Computed values

Task: estimate the transition-state theory on rev-vdW-DF2//r2SCAN+rVV10 result for the reaction O-Si(OEt)3* + N2H4 → O-Si(OEt)2(NHNH2)* + EtOH (co-reactant's ligand exchange; following O-H* + Si(OEt)4 → O-Si(OEt)3* + EtOH; the grafted Si is bonded to one O of the surface) on α-cristobalite SiO2(101) with a single-silanol surface concentration of 4.9 × 10¹⁴ cm⁻² (cell area 1.63 nm²) (remark: r2SCAN+rVV10 missed its lab check on barriers; a higher saddle may lie on the way; the products lie above the transition state).
Answer: log10 of the rate of crossing the barrier in s⁻¹ (from the gas at 1 Torr, per free site, 100 °C) -4.4, log10 of the rate of crossing the barrier in s⁻¹ (from the gas at 1 Torr, per free site, 200 °C) -3.4, log10 of the rate of crossing the barrier in s⁻¹ (from the gas at 1 Torr, per free site, 300 °C) -2.7, log10 of the rate of crossing the barrier in s⁻¹ (from the gas at 1 Torr, per free site, 400 °C) -2.2, log10 of the rate constant of crossing the barrier in s⁻¹ (from the adsorbed state, 100 °C) -4.1 and log10 of the rate constant of crossing the barrier in s⁻¹ (from the adsorbed state, 200 °C) -0.9

Task: estimate the transition-state theory on ωB97M-V//r2SCAN+rVV10 with a CCSD(T) cluster correction result for the reaction SiCl4(g) + H* → SiCl3* + HCl(g) (exchange with a surface group; the two bonds swap partners) at a surface Si atom on Si(001)-(2×1):H (2.36 nm² supercell) (remark: not checked against measurements; another reaction may be faster).
Answer: log10 of the rate of crossing the barrier in s⁻¹ (from the gas at 1 Torr, per free site, 400 °C) -11.8, log10 of the rate of crossing the barrier in s⁻¹ (from the gas at 1 Torr, per free site, 600 °C) -8.5, log10 of the rate of crossing the barrier in s⁻¹ (from the gas at 1 Torr, per free site, 800 °C) -6.3, log10 of the rate of crossing the barrier in s⁻¹ (from the gas at 1 Torr, per free site, 1000 °C) -4.8, log10 of the rate constant of crossing the barrier in s⁻¹ (from the adsorbed state, 400 °C) -3.5 and log10 of the rate constant of crossing the barrier in s⁻¹ (from the adsorbed state, 600 °C) 0.3

Q: What does transition-state theory on r2SCAN+rVV10 give for the etch step (*Ge)2GeF2 + HCl(g) → (*Ge)GeClF2 + *GeH (HCl breaking the Ge-Ge back bond; once the site has reacted with 1 F2) on Ge(111) with every top Ge atom bearing a single F (1.25 nm² supercell) (remark: this method missed its lab check on barriers; an adsorbed atom starts beneath the surface; other bonds change too)?
A: The log10 of the rate of crossing the barrier in s⁻¹ (from the gas at 1 Torr, per free site, 25 °C) is -13.3, the log10 of the rate of crossing the barrier in s⁻¹ (from the gas at 1 Torr, per free site, 250 °C) is -6.0, the log10 of the rate of crossing the barrier in s⁻¹ (from the gas at 1 Torr, per free site, 600 °C) is -2.0, the log10 of the rate constant of crossing the barrier in s⁻¹ (from the adsorbed state, 25 °C) is -7.6 and the log10 of the rate constant of crossing the barrier in s⁻¹ (from the adsorbed state, 250 °C) is 1.2.

Q: What does transition-state theory on HSE06-D3(BJ)//r2SCAN+rVV10 give for the reaction C2H4(g) → C2H4* (addition to dangling bonds; one C atom bonds to each site) at the two atoms of one dimer (bare C and bare C) on diamond(001)-2×1, otherwise covered with H (1.01 nm² supercell) (remark: r2SCAN+rVV10 missed its lab check on barriers)?
A: The log10 of the rate of crossing the barrier in s⁻¹ (from the gas at 1 Torr, per free site, 700 °C) is -5.8, the log10 of the rate of crossing the barrier in s⁻¹ (from the gas at 1 Torr, per free site, 900 °C) is -4.4 and the log10 of the rate of crossing the barrier in s⁻¹ (from the gas at 1 Torr, per free site, 1100 °C) is -3.4.